When LuPt5As [P4/mmm, #123] is calculated with GGA-PBEsol, the bulk modulus B is 209 GPa.

When TiTe5 [Cmmm, #65] is calculated with MACE-MPA-0 (machine-learned potential), the bulk modulus B is 43 GPa.

When TaPd [R-3m, #166] is calculated with LDA+SOC, the bulk modulus B is 229 GPa.

When Mg2AlSi2 [Immm] is calculated with r²SCAN, the bulk modulus B is 73 GPa.

We ran GGA-PBEsol on ordered NbW0.8Mo0.2 [P4/mmm, #123] and found that its bulk modulus B is 246 GPa.

When Ni4Sn [R-3m, #166] is calculated with r²SCAN, the bulk modulus B is 150 GPa.

When ordered LiLuPdSi0.5Ge0.5 [R3m, #160] is calculated with r²SCAN, the bulk modulus B is 105 GPa.

When Ti2RuNiBi2 [I-42d, #122] (keeping the Zr2RuNiBi2 lattice) is calculated with HSE, the bulk modulus B is 87 GPa.